h-BN (space group P63/mmc), B on N's site next to Mg on B's site, at the measured lattice, charge -1; DFT-r2SCAN (remark: leaves out electrons in basins with no nucleus); Bader charge of one B atom 1.3 Å from the defect center: -0.10 e; average Bader charge of 2 N atoms 2.0 Å from the defect center: -2.18 e; Bader charge of one B atom 2.0 Å from the defect center: 1.36 e; Bader charge of one B atom 2.1 Å from the defect center: 1.32 e; average Bader charge of 2 B atoms 2.7 Å from the defect center: 2.22 e; Bader charge of one B atom 3.0 Å from the defect center: 1.94 e
excess boron atom in a-TaN, in one cell, at the highest saddle of the easiest endless path, with nearby atoms N 1.39, Ta 2.13, Ta 2.33, Ta 2.36 Å away; DFT-r2SCAN (remark: a learned potential made the glass); Bader charge on B: 0.07 e; approximate partial volume of B: 6.1 Å3; largest displacement of any host atom (here N): 1.32 angstrom
Mo3Si (space group Pm-3n, No. 223), one B atom captured by the Si monovacancy, nearest neighbors of B: 12 Mo; DFT-r2SCAN; Bader charge on B: -0.84 e; boron atomic volume V from Bader partitioning: 11.7 Å3
added B atom in a-Ta50C25N25, initially placed in the largest voids and relaxed, averaged over sites; DFT-r2SCAN (remark: a learned potential made the glass); electrons lost by B at the lowest-barrier hop's transition state (Bader analysis): 0.10 e; B Bader volume in the transition state for the lowest-barrier migration hop: 8.4 Å3; magnetic moment of B at the saddle point of the lowest-barrier hop: 0 Bohr magnetons; closest-atom distance from B at the transition state of the lowest-barrier diffusion hop: 1.53 angstrom
substitutional B on the Ta site in amorphous Ta75Si25, arithmetic mean over sites; DFT-r2SCAN (remark: a learned potential made the glass); Bader charge of B: -1.32 e; volume assigned to boron by Bader partitioning of the charge density: 12.9 Å3; B magnetic moment: 0 Bohr magnetons; shortest interatomic distance from B: 2.20 angstrom
α-cristobalite SiO2(101) with 4.9 Q³ silanols/nm², B atom (bonded to 3 I, and to O of the surface) of intact adsorbed BI3, areal coverage of 0.61 per square nanometer; r²SCAN on r²SCAN+rVV10 geometries; ground-state Bader charge of B: 1.03 e; final-state partial charge on B from Bader analysis, including the charge of the core hole: 0.06 e; change in adsorbate Bader electron population from the ground state to the core-hole state (overestimates electron transfer): 0.34
added B atom in a-Ti38B25N37, initially placed in the largest voids and relaxed, averaged over sites; DFT-r2SCAN (remark: a learned potential made the glass); Bader charge of B at its equilibrium site: 1.04 e; volume enclosed by the zero-flux surfaces around B at its equilibrium site: 6.0 Å3; on-site magnetic moment of boron in its relaxed configuration: 0 Bohr magnetons; equilibrium distance between B and the closest atom: 1.47 angstrom
Ti2CN (space group I41/amd), B trapped at a vacancy of Ti, B next to 1 N and 2 C; DFT-r2SCAN; Bader charge on B: 1.89 e; boron atomic volume V from Bader partitioning: 3.0 Å3